Simulation summary

Task: estimate the AM05+U result for antiferrodistortive SrTiO3 (-3% equibiaxial strain in (001)) (remark: doubtful).
Answer: hole eff. mass (directional harmonic avg.) 4.243 m_e

Q: What does r2SCAN+rVV10 give for ordered Sn0.625Ge0.375O (space group Imm2) (+2.25% biaxial strain in (001), no Poisson relaxation) (remark: doubtful)?
A: The hole eff. mass (directional harmonic avg.) is 1.450 m_e.

Task: estimate the PBE+D3(BJ) result for SnSSe (space group P3m1) (+2.4% [1-100] uniaxial strain, lateral dimensions fixed) (remark: doubtful).
Answer: hole eff. mass (directional harmonic avg.) 0.676 m_e

Q: What does LDA give for MgTiO3 (space group P4mm) (under an applied pressure of 5 GPa) (remark: doubtful)?
A: The hole eff. mass (directional harmonic avg.) is 1.487 m_e.

Q: What does PBE give for WO3 (space group Cmcm) (uniaxial strain ∥ [001]: +3.6%) (remark: doubtful)?
A: The hole eff. mass (directional harmonic avg.) is 1.757 m_e.

Task: estimate the TPSS result for Mg4HfTiO8 (space group P2221) (remark: doubtful).
Answer: hole eff. mass (directional harmonic avg.) 1.340 m_e

Task: estimate the PBEsol result for YInAl2N4 (space group P4/mmm) (remark: doubtful).
Answer: hole eff. mass (directional harmonic avg.) 0.713 m_e

Q: What does r2SCAN give for PbZrO3 (space group Amm2) (-1.6% equibiaxial strain in (010))?
A: The hole eff. mass (directional harmonic avg.) is 0.574 m_e, the elastic strain energy is 5.903 meV per atom and the mean in-plane stress (negative in compression) is -3.852 GPa.

Q: What does r2SCAN give for ordered InP0.25As0.75 (space group Cm)?
A: The hole eff. mass (directional harmonic avg.) is 0.076 m_e.

Q: What does PBEsol give for InScZnO4 (space group R3m) (+0.8% equibiaxial strain in (11-20))?
A: The hole eff. mass (directional harmonic avg.) is 1.844 m_e, the elastic strain energy is 0.964 meV per atom and the mean in-plane stress (negative in compression) is 1.674 GPa.

Task: estimate the PBE+D3(BJ) result for CuBiSbCl (space group P3m1) (remark: doubtful).
Answer: hole eff. mass (directional harmonic avg.) 0.193 m_e

Q: What does PBE give for FeTaO4 (space group F222) (remark: doubtful)?
A: The hole eff. mass (directional harmonic avg.) is 1.365 m_e.

Q: What does AM05 give for ScBN2 (space group P3m1)?
A: The hole eff. mass (directional harmonic avg.) is 0.963 m_e.

Q: What does TPSS give for GaAlO3 (space group R3m) (-2% equibiaxial strain in (0001))?
A: The hole eff. mass (directional harmonic avg.) is 0.823 m_e, the elastic strain energy is 13.89 meV per atom and the mean in-plane stress (negative in compression) is -10.81 GPa.

Q: What does PBEsol give for ordered Hf0.5Zr0.5O2 (space group P-4m2) (+3% [001] uniaxial strain, lateral dimensions fixed)?
A: The hole eff. mass (directional harmonic avg.) is 1.249 m_e, the elastic strain energy is 8.409 meV per atom and the longitudinal stress in uniaxial tension (+) or compression (−) is 7.963 GPa.

Q: What does AM05 give for MgIn2TiS6 (space group R3)?
A: The hole eff. mass (directional harmonic avg.) is 1.851 m_e.